First-principles data

Formula  Symmetry  System  Functional  Result
orthorhombic barium dichloride  No. 62  (010) facet, 7.0 Å film  HSE06@PBE  conduction band minimum below the vacuum level 1.55 eV
ZrSiC₂  No. 160  (11-20) facet, 8.2 Å film  HSE06 hybrid DFT  calculated bandgap energy 1.42 eV